Formula & Space group & Functional & Theoretical bandgap energy [eV] & experimental value \\
\hline
hexagonal gadolinia & P3̄m1, trigonal & hybrid DFT (HSE06) & 5.6 & Gd2O3 (bixbyite, Ia-3): band gap = 5.3 eV \\
La4Ni3Sn & Pmm2 & DFT (r2SCAN) & 0.0 & - \\
ScPtGa₂ & Cmcm, orthorhombic & DFT (r2SCAN) & 0.0 & - \\
Sc₂Pd₂Al & C2/c, monoclinic & DFT (r2SCAN) & 0.0 & - \\
Th₆BCl₁₅ & Im3̄m, cubic & hybrid DFT (HSE06) & 0.0 & - \\
RbK₂H₃ & P3̄m1, trigonal & hybrid DFT (HSE06) & 4.2 & - \\
Rb3K3PuBr8 & R-3m & hybrid DFT (HSE06) & 1.3 & - \\
Bi₆SbO₁₂ & R3̄, rhombohedral & DFT (r2SCAN) & 0.0 & - \\
Nb₅Rh₆Au & Immm, orthorhombic & DFT (r2SCAN) & 0.0 & - \\
Cs₂IrI₂Cl₄ & I4/mmm, tetragonal & hybrid DFT (HSE06) & 0.0 & - \\
LiLaCd₂O₄ & Cmcm, orthorhombic & hybrid DFT (HSE06) & 3.1 & - \\
Sr₃Te₄O₁₁ & P1̄, triclinic & hybrid DFT (HSE06) & 4.4 & - \\
AuAmBr₆ & C2/m, monoclinic & hybrid DFT (HSE06) & 1.2 & - \\
Tl₃U₂NpTe₆ & C2/m, monoclinic & r2SCAN+rVV10 & 0.4 & - \\
Zr₂Pt₃Zn & P4mm, tetragonal & DFT (r2SCAN) & 0.0 & - \\
CsTl₂Zn₂Cl₇ & R32, rhombohedral & hybrid DFT (HSE06) & 4.7 & - \\
SrRuAsF & P4/nmm, tetragonal & hybrid DFT (HSE06) & 0.0 & - \\
Ce₂NpPuP₄ & P2/m, monoclinic & hybrid DFT (HSE06) & 0.0 & - \\
C₂₀H₁₃BrO₅ & P1̄, triclinic & hybrid DFT (HSE06) & 2.2 & - \\
Ba₂LaGaS₅ & Cmc2₁, orthorhombic & hybrid DFT (HSE06) & 2.4 & - \\
C20H32CoN6O12 & P-1 & hybrid DFT (HSE06) & 2.7 & - \\
C11H19NO5 & P21 & r2SCAN+rVV10 & 5.2 & - \\
Tl2MgMnO6 & R3 & hybrid DFT (HSE06) & 2.4 & - \\
Ag₃P₂S₈ & P3̄m1, trigonal & hybrid DFT (HSE06) & 0.5 & - \\